Computed values

(100)-oriented orthorhombic AlGa₂N₂P surface (space group Imm2), 8.5 Å slab | PET-MAD-S 1.6 (machine-learned potential) | surface energy 1.07 J/m2
(110)-oriented tetragonal Ru-Ir compound RuIr₄ surface (space group I4/m), 17.1 Å slab | DFT-r2SCAN | surface energy 3.45 J/m2
(010)-oriented monoclinic Ti-W compound Ti₂W surface (space group P2₁/m), 6.7 Å slab | EAM (force field) | surface energy 1.69 J/m2
(100)-oriented tetragonal Pt-Au-Cu-In compound PtAuCuIn surface (space group I4̄m2), 6.0 Å slab | r2SCAN+SOC | surface energy 1.32 J/m2